According to self-consistent phonons (a learned potential corrected by r²SCAN, on DFT's structure as the potential relaxed it when warm), Cu$_{2}$Sr$_{3}$H$_{9}$ (P-3m1) (temperature: 300) has a minimum static SCPH frequency in the supercell at 300 K with a machine-learned potential corrected to r2SCAN of -71 1/cm, a static frequency of the softest cell-doubling mode at 300 K (SCPH, r2SCAN-corrected potential) of -71 1/cm, a static frequency of the lowest-lying zone-centre optic mode at 300 K by SCPH with an interatomic potential corrected to the r2SCAN level of 18 1/cm and a vibrational anharmonicity σ at 300 K calculated by SCPH with an r2SCAN-corrected machine-learning force field of 0.51.
At the self-consistent phonons (a learned potential corrected by r²SCAN, on DFT's structure as the potential relaxed it when warm) level, KSbF$_{6}$ (Ia-3) (temperature: 300) shows a minimum static SCPH frequency in the supercell at 300 K with a machine-learned potential corrected to r2SCAN of 7 1/cm, a static frequency of the softest cell-doubling mode at 300 K (SCPH, r2SCAN-corrected potential) of 14 1/cm, a static frequency of the lowest-lying zone-centre optic mode at 300 K by SCPH with an interatomic potential corrected to the r2SCAN level of 7 1/cm, a SCPH static frequency of the lowest Γ-point optical mode (if polar) at 300 K with an r2SCAN-corrected MLIP of 7 1/cm, an anharmonicity score σ^A with quantum zero-point fluctuations at 300 K from SCPH using an r2SCAN-corrected machine-learned potential of 0.30 and a V(300 K) from SCPH with an ML potential corrected to r²SCAN of 16.96 Å^3/atom.
At the self-consistent phonons (a learned potential corrected by r²SCAN, on DFT's structure as the potential relaxed it when warm) level, Tl$_{3}$Ho$_{5}$ (P6$_{3}$/mcm) (temperature: 300) shows a minimum static SCPH frequency in the supercell at 300 K with a machine-learned potential corrected to r2SCAN of -9 1/cm, a static frequency of the softest cell-doubling mode at 300 K (SCPH, r2SCAN-corrected potential) of -9 1/cm, a static frequency of the lowest-lying zone-centre optic mode at 300 K by SCPH with an interatomic potential corrected to the r2SCAN level of 9 1/cm, an anharmonicity score σ^A with quantum zero-point fluctuations at 300 K from SCPH using an r2SCAN-corrected machine-learned potential of 0.35, a V(300 K) from SCPH with an ML potential corrected to r²SCAN of 28.67 Å^3/atom and a vibrational free energy at 300 K from SCPH with an r2SCAN-corrected potential of -83.5 meV per atom.
At the self-consistent phonons (a learned potential corrected by r²SCAN+rVV10, on DFT's structure as the potential relaxed it when warm) level, Na$_{2}$TeI$_{6}$ (P-31m) (temperature: 300) shows a minimum static SCPH frequency in the supercell at 300 K with a machine-learned potential corrected to r2SCAN of 16 1/cm, a static frequency of the softest cell-doubling mode at 300 K (SCPH, r2SCAN-corrected potential) of 16 1/cm, a static frequency of the lowest-lying zone-centre optic mode at 300 K by SCPH with an interatomic potential corrected to the r2SCAN level of 20 1/cm, a vibrational anharmonicity σ at 300 K calculated by SCPH with an r2SCAN-corrected machine-learning force field of 0.29, a V(300 K) from SCPH with an ML potential corrected to r²SCAN of 40.53 Å^3/atom and a vibrational free energy at 300 K from SCPH with an r2SCAN-corrected potential of -76.5 meV per atom.